Calculated properties

1. ordered W₀.₅Mo₀.₅P₁.₅Sb₀.₅ [Cm]: PET-MAD-S 1.6 (machine-learned potential) shear modulus (Hill average) 110.8 GPa, Young's modulus (Hill average) 266.5 GPa, Poisson's ratio (Hill average) 0.203, longitudinal speed of sound in a polycrystal 5.978 km/s, transverse speed of sound in a polycrystal 3.651 km/s, elastic Debye temperature 471.9 K